DFT (PBEsol) gives a neutral Be vacancy (next to 3 S and 1 Se) in Be2Zn3S3Se2 in R3m (40-atom cell) (remark: doubtful: the moment doesn't fit the electron count, so bands are partly filled on this k-mesh) a M_tot per cell of 1.556 μ_B and a largest atomic spin magnetic moment of 0.230 μ_B.
BEEF-vdW gives the (001) TiV₃ surface in P4/nmm (d_slab = 12.5 Å) (remark: doubtful: it includes the strain energy of another functional's geometry) a specific surface energy of 1.46 J/m².
DFT (PBEsol) predicts that Gd substituting for Ti in TiS2 in I41/amd (1 in 8) has a length of lattice vector c of 9.870 angstrom, a ⟨d⟩ from the doped site to its 6 NNs of 2.683 angstrom and a ΔV_atom/V_atom of 6.580 %.
hybrid DFT (HSE06) predicts that the (100) surface of EuCuOSe in P4/nmm (3.9 Å film) (remark: doubtful: it includes the strain energy of another functional's geometry) has a specific surface energy of 0.64 J/m².
r2SCAN+rVV10 gives the neutral V_O defect (next to 1 Fe and 1 Ru) in Ba₃RuFe₂O₉ in P3̄m1 (30-atom simulation cell) a density of states within about 0.4 eV of the Fermi energy of 0.228 states/eV per atom, a spin polarisation near the Fermi level of -20.67 %, a M_tot per cell of 23.96 μ_B and a largest atomic spin magnetic moment of 3.825 μ_B.
HISS gives Sc₂Mn₃Zn₃Cd in Cm a calculated bandgap of 0.00 eV.
hybrid DFT (HSE06) gives F substituting for O (next to 2 Cu) in Ba2CuO3 in Immm (1 in 15) (remark: doubtful: it includes the strain energy of another functional's geometry) an energy of substitution of -2.50 eV.
N12 predicts that the Cd_Ag defect in CoAg in P3̄m1 (substituted fraction x = 1/18) has a density of states within about 0.4 eV of the Fermi energy of 0.789 states/eV per atom, a spin polarisation near the Fermi level of -62.63 %, a M_tot per cell of 28.99 μ_B and a largest atomic spin magnetic moment of 1.659 μ_B.
DFT (r2SCAN) predicts that Nb₃C₂ in P4/mbm has an elastic constant C33 of 445.8 GPa, an elastic constant C44 of 129.8 GPa, a Voigt-Reuss-Hill Poisson ratio ν_VRH of 0.273, a longitudinal sound velocity v_l (polycrystalline) of 7.434 km/s, a polycrystalline shear wave velocity of 4.156 km/s and a Debye characteristic temperature from elastic data of 599.5 K.
optB86b-vdW predicts that SrCaPd₂CuGe₃ in P1 has a density of states within about 0.4 eV of the Fermi energy of 0.548 states/eV per atom.
DFT (r2SCAN) gives HfTa₂Nb₅N₈ in P1 a density of states within about 0.4 eV of the Fermi energy of 0.246 states/eV per atom.
hybrid DFT (HSE06) predicts that the (112̄0) AgAuAl₂O₄ surface in P6̄m2 (d_slab = 4.3 Å) has a calculated bandgap of 1.82 eV.
SevenNet-l3i5 (machine-learned potential) gives CsTl₂NbTe₄ in I4̄2m a volume per atom of 43.1 Å^3/atom.
r2SCAN+D3(BJ) gives the (101̄0) PtAs surface in P6₃/mmc (d_slab = 10.1 Å) (remark: doubtful: it includes the strain energy of another functional's geometry) a specific surface energy of 0.97 J/m².
DFT (PBEsol) predicts that SrCuCo₂F₈ in Cmmm has a formation energy from the elements of -2.12 eV/atom.
DFT (PBEsol) predicts that ScAuGa in P6₃/mmc has a bulk modulus B_0 of 110 GPa.
DFT-LDA gives the (112̄0) RbGeVCl₆ surface in P312 (d_slab = 6.5 Å) a magnetic moment per atom of 0.22 Bohr magnetons per atom.
optPBE-vdW predicts that the (101) surface of CaPd4Sn2 in I4/mcm (5.8 Å film) has an E_vac − E_F of 4.30 eV.
HISS gives α-cristobalite SiO2 in P41212 a calculated bandgap of 8.56 eV. When SiO2 (phase not stated) is measured, the band gap is 9.0 eV (indirect).
DFT (r2SCAN) predicts that the (100) YPd₂Si surface in Pnma (d_slab = 10.9 Å) has an E_vac − E_F of 4.45 eV.
SOGGA predicts that the neutral La_Pd defect (site 1 of 3) in La₂PtPd₅ in Pbam (32-atom simulation cell) has a density of states within about 0.4 eV of the Fermi energy of 0.273 states/eV per atom.
revTPSS predicts that Nb₄Ru₈Li₃In in Pm3̄m has a density of states within about 0.4 eV of the Fermi energy of 0.841 states/eV per atom.
PET-MAD-S 1.6 (machine-learned potential) predicts that the Al_Cd defect (site 2 of 3) in Cd₃ZnSe₂Te₂ in Pm (substituted fraction x = 1/12) has an energy of substitution of 0.19 eV.
sX-LDA predicts that the (010) surface of InGaAsSb in Cm (4.3 Å film) has a calculated bandgap of 1.63 eV.
HISS predicts that AgPbSeF in P4/nmm has a calculated bandgap of 2.22 eV.
rSCAN gives the neutral V_Li defect in antifluorite lithium sulphide (48-site supercell, μ_S at the S-rich limit) (remark: doubtful: it includes the strain energy of another functional's geometry) an E_form of 1.41 eV.
TPSS predicts that the In_Mo defect in NbMoS₂Se₂ in P6̄m2 (substituted fraction x = 1/4) (remark: doubtful: the cells may differ in a second way, such as a distortion that only some of them made, so their differences needn't come from the stated change) has a density of states within about 0.4 eV of the Fermi energy of 0.666 states/eV per atom.
HISS gives the Al_Ge defect in a sheet of germanium monoselenide (GeSe) (dopant: Al, 3.7%) (remark: doubtful) an E_vac − E_CBM of 3.30 eV.
DFT (PBEsol) predicts that Y₂Sb₄O₈BrCl in I4/mmm has an electron band mass of 0.24 mₑ.
EAM (force field) gives CoPtNi₅ in R3m a G_Hill of 69.09 GPa, an aggregate Young's modulus Y (VRH) of 183.7 GPa, an elastic constant C11 of 293.9 GPa, an elastic constant C12 of 135.8 GPa, an elastic constant C13 of 113.0 GPa and an elastic constant C33 of 303.4 GPa.
hybrid DFT (HSE06) predicts that the neutral As_Sb defect in Ga₃As₂Sb in P4̄m2 (24-atom simulation cell) has a calculated width of the largest electronic gap close to E_F of 0.769 eV and a calculated electronic gap between occupied and empty levels of 0.769 eV.
hybrid DFT (HSE06) gives the neutral Al_Sc defect (site 1 of 2) in Sc₂GaAlN₄ in Pm (vs. pure elements, 32 atoms/cell) an E_form of 0.74 eV.